crystal; space group; case; functional; result
CsNaTl6Sr12O16; P3m1; -; r2SCAN+rVV10; enthalpy of formation -2.33 eV atom⁻¹
ZrCo4Cd; F-43m; -; r²SCAN; "crystal density 8.84 g/cm³; E_coh 4.39 eV atom⁻¹; electronic density of states at the Fermi level N(EF) 1.133 per eV per atom"
Cs2Cu2MgI3Br3; P21/m; -; r2SCAN+rVV10; net magnetization 0.00 μB per atom
PbGa8O12F4; C2/m; -; rev-vdW-DF2; volume per atom 11.6 Å³ per atom
N-phase NaNbO3; -; (02-21) facet; r²SCAN; surface formation energy 1.05 J/m2
ZnIn5Al3SnN10; P1; -; r²SCAN; volume per atom 13.4 Å³ per atom
orthorhombic SiS2; -; Al replacing Si; the study of a defect (r2SCAN+rVV10, against HSE06's band edges); mid-gap defect formation energy in the most favourable chemical-potential limit 0.17 eV
Be2GaPN4; Pc; (210) facet; r²SCAN; surface formation energy 2.13 J/m2